Task: estimate the rev-vdW-DF2 result for an ordered monolayer of the phosphonic acid C6H2F5O3P (R-PO(OH)2 → RPO3H* + ½ H2, R = pentafluorophenyl) on bare Al(111) (4.15 molecules per nm², 2 per cell) (remark: not checked against measurements).
Answer: work function of the uncoated surface 4.23 eV

Task: estimate the optB88-vdW on rev-vdW-DF2 geometries result for an ordered monolayer of the thiol C6H6S (R-SH → RS* + ½ H2, R = phenyl) on bare Ir(111) substrate (grafting density 5.24 molecules/nm², 2 per simulation cell) (remark: not checked against measurements; noisy by about 0.05 eV).
Answer: work function of the uncoated surface 5.78 eV